{"compound": "1T-CrTe₂", "system": "ultrathin sheet, layer count 4", "method": "r2SCAN+rVV10", "total magnetic moment per atom [μB/atom]": 0.85}
{"compound": "ordered Ge₀.₅Si₀.₅CrTe₃", "space_group": "R3", "system": "ultrathin sheet, layer count 4", "method": "LDA+U", "total magnetic moment per atom [μB/atom]": 0.60}
{"compound": "NdOI", "space_group": "P4/nmm", "method": "PBE+D3", "total magnetic moment per atom [μB/atom]": 1.02}
{"compound": "MnZnSe₂ (11-20)", "space_group": "P3m1", "system": "8.1 Å thin film", "method": "DFT-LDA", "total magnetic moment per atom [μB/atom]": 1.25}
{"compound": "OsFe₂NiB₄", "space_group": "Pm", "method": "DFT (PBE)", "total magnetic moment per atom [μB/atom]": 0.29}
{"compound": "ordered EuS₀.₅Te₀.₅ (1 1 0)", "space_group": "P4/mmm", "system": "6.2 Å thin film", "method": "DFT (PBE)", "total magnetic moment per atom [μB/atom]": 3.50}
{"compound": "NiO", "system": "ultrathin sheet", "method": "DFT (PBE)", "total magnetic moment per atom [μB/atom]": 0.57}
{"compound": "FeCoB₂ (0 1 0)", "space_group": "Amm2", "system": "5.7 Å thin film", "method": "DFT (PBE)", "total magnetic moment per atom [μB/atom]": 0.45}
{"compound": "CrTe", "system": "(10-10) surface slab, thickness t ≈ 10 Å", "method": "r2SCAN+rVV10", "total magnetic moment per atom [μB/atom]": 1.99}
{"compound": "ordered VTa₀.₅Nb₀.₅O₄", "space_group": "Pm", "method": "DFT (PBE)", "total magnetic moment per atom [μB/atom]": 0.33}
{"compound": "ZrTi₃VN₅", "space_group": "I4mm", "method": "HSE03", "total magnetic moment per atom [μB/atom]": 0.15}
{"compound": "Fe₃NiSi₂", "space_group": "Amm2", "method": "DFT (PBE)", "total magnetic moment per atom [μB/atom]": 0.83}